Simulation summary

Crystal & Case & Theory & Remark & O-N bond length [Å] & Highest harmonic wavenumber of the defect's atoms, with the host held [cm-1] & Bader charge of that O [e] & Bader charge of that N [e] \\
\hline
single N-for-O substitution in a low-density model of amorphous InGaZnO4 at 4.75 g/cm³ & charge +1, as N bonded to an O, with O bonded to Ga at 1.88 Å, Ga at 1.97 Å, and N bonded to Ga at 1.94 Å, Zn at 2.10 Å, In at 2.29 Å, Ga at 2.33 Å & DFT-r2SCAN & a learned potential made the glass & 1.541 & 800 & -0.87 & -0.96 \\